stannite-type Cu2ZnSnS4 by vdW-DF-cx → shear modulus (VRH average) 28.27 GPa, Hill-averaged Young's modulus 75.88 GPa, second-order elastic constant C11 102.2 GPa, second-order elastic constant C12 70.35 GPa, second-order elastic constant C13 68.31 GPa, second-order elastic constant C33 102.8 GPa